First-principles data

When AgAuBr2Cl2 (space group P-1) (-1.5% biaxial strain in the (001) plane) is calculated with r2SCAN+D3(BJ), the distance from Au to its farthest first-shell neighbor is 2.458 Å and the (001) out-of-plane strain is 1.678 %. We ran r²SCAN on AlZn2Au3 (space group Cmmm) and found that its distance from Au to its farthest first-shell neighbor is 3.265 Å. We ran r²SCAN on Au5Nb (space group Cmmm) (-1.6% [001] uniaxial strain) and found that its distance from Au to its farthest first-shell neighbor is 3.050 Å and its mean lateral strain ε_lat is 0.735 %. We ran r²SCAN on Sn8AuAg (space group C222) ((100) in-plane biaxial strain of -1%) and found that its distance from Au to its farthest first-shell neighbor is 2.895 Å and its (100) out-of-plane strain is 1.038 %. When AuS (space group C2/m) ((100) in-plane biaxial strain of -1.5%) is calculated with HSE06+D3, the distance from Au to its farthest first-shell neighbor is 2.346 Å and the (100) out-of-plane strain is 1.964 %. When InAg8Au2Sb (space group C2/m) (P = 5 GPa) is calculated with r²SCAN, the distance from Au to its farthest first-shell neighbor is 2.984 Å and the ΔV/V_0 is -4.355 %. We ran r²SCAN on Cs2AuAs (space group Cmcm) (+0.75% biaxial strain in the (001) plane) and found that its distance from Au to its farthest first-shell neighbor is 2.504 Å and its (001) out-of-plane strain is -0.770 %. We ran HSE06+D3 on AuC2N3 (space group Cmcm) ((001) in-plane biaxial strain of +1.2%) and found that its distance from Au to its farthest first-shell neighbor is 1.953 Å and its (001) out-of-plane strain is -0.203 %. We ran r²SCAN on AuKRbAs (space group Ama2) (P = 6 GPa) and found that its distance from Au to its farthest first-shell neighbor is 2.484 Å and its ΔV/V_0 is -16.47 %. We ran r²SCAN on B19 AuTi martensite ((001) in-plane biaxial strain of +1.5%) and found that its distance from Au to its farthest first-shell neighbor is 3.006 Å and its (001) out-of-plane strain is -1.336 %. We ran r²SCAN on AgAu3 (space group Pmm2) (P = 1.5 GPa) and found that its distance from Au to its farthest first-shell neighbor is 2.924 Å and its ΔV/V_0 is -1.061 %. When Cs3KAu2AsP (space group Pm) (-2% biaxial strain in the (001) plane) is calculated with r²SCAN, the distance from Au to its farthest first-shell neighbor is 2.510 Å and the (001) out-of-plane strain is 2.627 %. We ran r²SCAN on InAuI2 (space group C2/m) (+0.5% uniaxial strain along [100]) and found that its distance from Au to its farthest first-shell neighbor is 2.936 Å. We ran PBEsol on SnAuSb2 (space group Cmmm) and found that its distance from Au to its farthest first-shell neighbor is 2.941 Å. We ran r²SCAN on Cu5Au3 (space group Cmmm) (P = 12 GPa) and found that its distance from Au to its farthest first-shell neighbor is 2.746 Å and its ΔV/V_0 is -6.150 %. When Zn4Ag2Au4SrBa (space group C2/m) (P = 3 GPa) is calculated with r²SCAN, the distance from Au to its farthest first-shell neighbor is 3.315 Å and the ΔV/V_0 is -4.151 %.